First-principles data

Calculations on Hg3ZnS3Te (R3m, #160) with HSE yield a formation energy from the elements of -0.37 eV atom⁻¹.
Calculations on Cs2K2H3Br (Pmmm, #47) with r²SCAN yield a formation energy from the elements of -0.66 eV atom⁻¹.
Calculations on TiWTaC3 (Imm2, #44) with SevenNet-l3i5 (machine-learned potential) yield a formation energy from the elements of -0.53 eV atom⁻¹.
Calculations on Mg2In (Pmmn, #59) with HSE (remark: doubtful: it includes the strain energy of another functional's geometry) yield a formation energy from the elements of -0.11 eV atom⁻¹.
Calculations on antiperovskite Ca3SnO (Pm-3m) with HSE (remark: doubtful: it includes the strain energy of another functional's geometry) yield a formation energy from the elements of -1.68 eV atom⁻¹.
Calculations on NbS (P-6m2, #187) with RPA@r2SCAN yield a formation energy from the elements of -1.12 eV atom⁻¹.
With N12, we obtain for Y2ZrAs3 (I4/mmm, #139) a formation energy from the elements of -1.30 eV atom⁻¹.
Calculations on KGeO6I (P312, #149) with PBEsol+D3(BJ) yield a formation energy from the elements of -1.27 eV atom⁻¹.